crystal, symmetry, system, functional, remark, result
amorphous In-Zn mixed oxide with a molar In-to-Zn ratio of 1:2, -, "Zn atom (bonded to 4 O; 3.87 Å from the defect) at interstitial H (charge -1; as H on metal; nearest metals Zn at 1.7 Å, Zn at 1.7 Å, Zn at 2.6 Å, Zn at 2.7 Å and Zn at 2.9 Å)", r2SCAN, "not checked against measurements; a learned potential made the glass; usually not the lowest form at this charge; includes a lasting rearrangement of the glass; without the cell's charged background, about 0.2 eV higher per unit of positive charge; with the core hole its sign may differ", initial-state contribution to the Zn 1s binding energy shift from the average over Zn atoms in the defect-free film -0.08 eV; initial-state Zn 1s core-level binding energy shift relative to the same atom in the defect-free structure -0.01 eV
"product complex formed when WCl6 exchanges ligands with Al(N(CH3)2)3 in the gas phase, giving W(N(CH3)2)Cl5 and Al(N(CH3)2)2Cl", -, spin-zero state, ωB97X-D3(BJ), -, W-Cl bond length (bond that breaks during the reaction) 4.29 angstrom; Mayer bond order (MBO) of the W–Cl bond cleaved during the reaction 0.00; Al-N bond length (bond that breaks during the reaction) 3.89 angstrom; Mayer bond order (MBO) of the Al–N bond cleaved during the reaction 0.00; W-N internuclear distance for the bond formed in going from reactants to products 1.89 angstrom; Mayer bond order (MBO) of the W–N bond created during the reaction 1.41
BiSbTe3, P2/m, "titanium substituting for antimony, chemically ordered alloy", r2SCAN+rVV10 with HSE06 band edges, an unsure finite-size correction; such peaks were too low in GaN; this method missed its lab check on levels, "free-to-bound emission peak (radiative hole capture, initial q = 0) 0.22 eV"
Ga atom inserted into amorphous Ta3N5, -, E_F halfway between the valence and conduction band edges, r2SCAN, not checked against measurements; a learned potential made the glass, q of the most stable charge state 3 e
H-terminated Si0.5Ge0.5(100)-(2×1) (one H per dimer atom), -, "band of the antisymmetric N-C stretch of CH3 bonded to N (3 modes per cell) at the reacting site after the step Si-H* + Hf(NMe2)4 → Si-Hf(NMe2)3* + HNMe2, computational cell 1.2 nm² in area", PBEsol, not checked against measurements; one random arrangement of the alloy; the product may have lower forms, per-cell infrared absorption intensity for light polarized normal to the surface 10 km/mol
"splitting of H2* into 2 H* on CoAl(110) terminated by both Al and Co, with Cl precoverage of 7.7 per nm²", -, slab area 0.91 × 10⁻¹⁴ cm² per cell, harmonic transition-state theory on RPBE//rev-vdW-DF2, it may split as it lands; the program warned about an electronic state, log10 of the forward rate constant in s⁻¹ at 200 °C -4.4; log10 of the forward rate constant in s⁻¹ at 300 °C -2.0; log10 of the forward rate constant in s⁻¹ at 400 °C -0.3
monoclinic ZrO2(-111) hydroxylated to 4.5 bridging OH/nm², -, "reaction O-H* + Zr(OMe)4 → O-Zr(OMe)3* + MeOH (first ligand exchange), simulation box cross-sectional area: 1.33 nm2", HSE06-D3(BJ)//r2SCAN+rVV10, not checked against measurements, "ΔE_rxn (separated reactants → separated products) -3.07 eV; reaction energy ΔE from non-interacting reactants to adsorbed products, desorption not included -3.66 eV; desorption energy of the gaseous byproduct 0.59 eV"
"InGaZnO4 (amorphous, low density, 5.53 g/cm³)", -, "O atom (bonded to 1 In and 2 Ga; 2.90 Å from the defect) at an O vacancy with one H 2.7 Å away (charge -1; as H on metal; the missing O was bonded to 2 In and 1 Zn; the metals nearest to the vacant site are Zn at 1.7 Å, In at 1.7 Å, In at 2.3 Å, Zn at 3.2 Å and In at 3.3 Å)", HSE06 on r2SCAN geometries, "such values missed their lab check; a learned potential made the glass; metals trap two of the electrons, and in HSE06 such forms are almost never as stable as charge +1", ¹⁷O quadrupolar coupling constant C_Q 4.17 MHz
amorphous In-Ga mixed oxide with a molar In-to-Ga ratio of 1:2, -, "O atom (bonded to 2 In and 1 Ga at 1.86 to 2.10 Å), defect-free, melt-quenched sample 3", r2SCAN, such values missed their lab check; a learned potential made the glass, ¹⁷O quadrupolar coupling constant C_Q 6.11 MHz; quadrupolar asymmetry parameter η_Q 0.66
O-vacancy defect near the interface between GeO2 and Ge(110), -, "interface 1, depth 0.3 Å into a-GeO2, 2 germanium neighbors", HISS, one site in one model; the carrier is trapped on other atoms nearby; a charge may be bound only by the small cell; the same calculation in HSE06 missed its lab check, "Hubbard U of the defect level, U_eff, with q = -1 as the middle charge state -3.27 eV"
CuAu-I ordered InGaAs2, -, "gold substituting for gallium, net spin moment: 0 μB for charge 0, 1 μB for charge -1", r2SCAN, the spin is unsure, configuration-coordinate difference ΔQ between the q = 0 and q = -1 equilibrium geometries 1.79 amu^½ Å; largest single-atom relaxation between charge states 0 and -1 0.06 angstrom
"Ge(100)-(2×1), with one OH and one H on each dimer, and every OH on the same side of the row, after replacing 3.1 OH per nm² by Cl", -, 1.28 nm² cell, r2SCAN+rVV10, from a provisional projection, "pre-modification mean ICOHP of the Ge-Ge back bonds that survive, at surface Ge that becomes bonded to 1 added Cl -5.08 eV; ⟨ICOHP⟩ of intact Ge–Ge backbonds, after modification, surface Ge with 1 added Cl -5.04 eV"
c-boron nitride, -, "arsenic substituting for boron, charge state +2", r2SCAN + T-matrix, not checked against measurements; the defect's scattering is probably a little low; a charged defect's resonance can depend on the cell's size, "lowest frequency of resonant phonon scattering, identified from phase shifts, sharp or broad 8.3 THz"
orthorhombic Sb2Se3, Pnma, "Sn on Se's site, on the 4c site with 3 Sb neighbours at a mean 2.87 Å, with the pure elements as reservoirs", rev-vdW-DF2 with HSE06 band edges, not checked against measurements, formation energy for E_F in the middle of the band gap 1.16 eV; lowest-formation-energy charge state at midgap 0.00 e
Ir(C2H4)2Cp adsorbed on Ir(211), -, -, optB88-vdW//rev-vdW-DF2, "the same calculation in rev-vdW-DF2 missed its lab check on binding energies; an adsorbate's ring lies on the surface, and has nearly left its metal; some starts fell apart, so it may be short-lived", harmonic free energy of adsorption at 10 Pa and 200 °C -3.41 eV; harmonic free energy of adsorption at 10 Pa and 300 °C -3.11 eV; harmonic free energy of adsorption at 10 Pa and 400 °C -2.81 eV
Ta-for-Ti substitutional defect at the coincidence heterointerface between C54 TiSi2(001) and Si-terminated 3C-SiC(111), -, "one solute per 0.59 nm² of interface, 3:7 surface-cell match, rotation angle 10.7°, SiC under 1.6% and 1% in-plane strain, a shortest, c longest", PBEsol, "the same calculation in r2SCAN missed its lab check; an idealized interface, with no sites tried inside the SiC", "Rice-Wang embrittlement energy per solute atom, signed negative for embrittlers and positive for cohesion enhancers, solute ending up on the TiSi2 fracture surface 0.01 eV"
bare Cu(100) surface, -, "ordered monolayer of the thiol C11H22S (R-SH → RS* + ½ H2, R = undec-10-enyl)", r2SCAN+rVV10 on rev-vdW-DF2 geometries, "not checked against measurements; without the metal adatoms that real thiolates bind; a small difference, which magnifies errors", differential reaction energy per molecule from 3.94 to 4.51 molecules/nm² (negative = favorable) -2.5 eV; differential reaction energy per molecule from 4.51 to 5.26 molecules/nm² (negative = favorable) -2.5 eV
"MoOCl3* on Al-precovered Mo(110), 14.3 Al nm⁻²", -, slab area 1.12 × 10⁻¹⁴ cm² per cell, rev-vdW-DF2, this method missed its lab check on clean surfaces; it may split as it lands, adsorption energy ΔE_ads (exothermic negative) -3.48 eV
the aqueous cleavage of the Ge-Si bond of GeH(SiH3)F-SiH3 (a cluster model of SiGe) by OH⁻, -, "3 further explicit waters, etchant at 1 mol/L, associative path", PBE0-D3(BJ)/SMD//B3LYP-D4, this method missed its lab check; the change with temperature is unreliable; ωB97M-V's barriers for Ge and SiGe are far above those from measured etch rates, "log10 k (Eyring, per bond, k in s⁻¹, 80 °C, 1 M etchant) -3.6"
zinc-blende gallium(III) phosphide, -, "niobium substituting for gallium, net spin moment: 2 μB for charge 0, 1 μB for charge -1", HSE06, the spin is unsure; such values missed their lab check, "Franck–Condon relaxation energy in charge state 0 after a vertical transition from charge state -1 0.08 eV; electron–phonon coupling strength (Huang–Rhys factor) in charge state 0, from the geometry of charge state -1 3.1; effective phonon frequency ħΩ for charge state 0 in the 0/-1 configuration coordinate diagram 23 meV; Franck–Condon relaxation energy in charge state -1 after a vertical transition from charge state 0 0.08 eV; electron–phonon coupling strength (Huang–Rhys factor) in charge state -1, from the geometry of charge state 0 3.0; effective phonon frequency ħΩ for charge state -1 in the 0/-1 configuration coordinate diagram 23 meV"
vapor-phase exchange reaction of RhCl3 with SiH3N(CH3)2 yielding Rh(N(CH3)2)Cl2 and SiH3Cl, -, -, PW6B95-D3(BJ)//ωB97X-D3(BJ), not checked against measurements; a ground state's spin is unsure, 298 K activation enthalpy for the triplet channel measured from the separated-reactant asymptote -64.4 kJ/mol
cubic yttria, -, "fluorine substituting for oxygen paired with calcium substituting for yttrium, charge +1, spin 1/2, on the Y site with 6 O at a mean 2.28 Å, about C1 symmetry, nucleus: O with 4 Y at 2.22 to 2.38 Å, 2.97 Å from the atom with the most spin", HSE06, -, oxygen-17 hyperfine interaction tensor eigenvalue closest to zero 0.55 MHz; ¹⁷O A-tensor eigenvalue of intermediate magnitude 0.75 MHz; principal component of A(¹⁷O) with the largest absolute value -24.5 MHz; core-polarization contribution to the ¹⁷O isotropic hyperfine coupling constant 7.07 MHz
zinc-blende ZnS, F-43m, "lead substituting for zinc, net spin moment: 1 μB for charge +1, 0 μB for charge 0", r2SCAN, such values missed their lab check, "Franck–Condon relaxation energy in charge state +1 after a vertical transition from charge state 0 0.35 eV; electron–phonon coupling strength (Huang–Rhys factor) in charge state +1, from the geometry of charge state 0 11; effective phonon frequency ħΩ for charge state +1 in the +1/0 configuration coordinate diagram 29 meV; Franck–Condon relaxation energy in charge state 0 after a vertical transition from charge state +1 0.40 eV; electron–phonon coupling strength (Huang–Rhys factor) in charge state 0, from the geometry of charge state +1 12; effective phonon frequency ħΩ for charge state 0 in the +1/0 configuration coordinate diagram 30 meV"
vapor-phase conversion of PtCl2(CO)2 and GeH4 into PtHCl(CO)2 and GeH3Cl by exchange of ligands, -, -, PW6B95-D3(BJ)//ωB97X-D3(BJ), not checked against measurements, enthalpy change at 298 K from the separated reactants to the singlet activated complex of step 1 of 2 103.8 kJ/mol